DFT results

1. amorphous SiO2 with 4.1 OH per nm², C atom (in C9H24HfN3; bonded to 2 H, N and C; one of 3 alike) of the adsorbed product of the step O-H* + Hf(NEtMe)4 → O-Hf(NEtMe)3* + HNEtMe, coverage 0.69 per nm²: PBEsol ΔSCF on r²SCAN+rVV10 geometries (remark: not checked against measurements; one small patch, and a learned potential made the glass; the surface is metastable, as it has a lower form; the product may have lower forms) core-level C 1s binding-energy shift (relative to C bonded to 2 H, N and C in gaseous Hf(NEtMe)4) 0.26 eV